Calculated properties

Ga2AlP3 [P3m1], (11-20)-oriented surface, 5.8 Å film by HSE06@PBE → calculated band gap 1.09 eV
KTaO3 [Pm-3m] by r2SCAN meta-GGA → calculated band gap 2.62 eV [measured: band gap = 3.5 eV (perovskite, approximate)]
Sn2PbGeSe4, sheet by HSEsol → calculated band gap 1.55 eV
CdSbS2Cl [Pnma], (001)-oriented surface, 19.2 Å film by GGA-PBE → calculated band gap 0.90 eV
In2AlGaS6 [P1] by PBE0@PBE → calculated band gap 3.27 eV
CaBGeP, (100) film, about 8 Å thick (on the ordered crystal's own axes) by GGA-PBEsol → calculated band gap 0.00 eV
ZrSSe [P3m1], sheet, 1 layer by DFT-LDA → calculated band gap 0.68 eV [measured: ZrSSe (P-3m1): band gap = 1.46 eV (single crystal, n-type, approximate)]
KAlMo2O8 [P-3m1], (10-10)-oriented surface, 4.9 Å film by GGA-PBE → calculated band gap 0.47 eV
TaNb, (010) film, about 14 Å thick ({110} on the underlying cubic axes), with Hf for the outermost Nb by PW91 → calculated band gap 0.00 eV
AlB2N3 [Cm], (010)-oriented surface, 5.3 Å film by GLLB-SC → calculated band gap 5.60 eV
Pd2GeSi [P21/m], (010)-oriented surface, 5.2 Å film by r2SCAN meta-GGA → calculated band gap 0.00 eV
Ga3PAs2 [P63mc], (10-10) surface, 3.4 Å film by GGA-PBEsol → calculated band gap 1.76 eV
rock-salt MgSe [Fm-3m], (110) surface, 9.7 Å film by HSE06@PBE → calculated band gap 1.65 eV [measured: bulk MgSe (zincblende, F-43m): band gap = 4.0 eV]
Ga2Al2P3As [Cm], (010)-oriented surface, 3.9 Å film by HSE06@PBE → calculated band gap 2.81 eV
Sr3As4 [Fdd2], (010)-oriented surface, 13.3 Å film by WC → calculated band gap 0.66 eV
CuGaBr4 [P2/m], sheet, 3 layers by HSE06 hybrid DFT → calculated band gap 1.58 eV
SrPbF4 [R-3m] by HSE06@PBE → calculated band gap 5.96 eV
MgHg2Te3 [I-4m2], (100)-oriented surface, 9.2 Å film by GGA-PBEsol → calculated band gap 1.01 eV
TaNbRu2 [P4/mmm], (110)-oriented surface, 4.3 Å film by rVV10 → calculated band gap 0.00 eV
HfTiSi2O8 [Imm2] by HSE06 hybrid DFT → calculated band gap 3.65 eV
Y2Pt2SnGe [P-4m2] by DFT-LDA → calculated band gap 0.00 eV
HfTa2Si6 [C222] by GGA-PBE → calculated band gap 0.00 eV
diamond (C) by HSE06@PBE → calculated band gap 5.29 eV [measured: band gap = 5.4 eV (diamond, 0 K)]
Mo2S2SeTe [Pm], sheet, 1 layer by PBE+D3(BJ) → calculated band gap 1.40 eV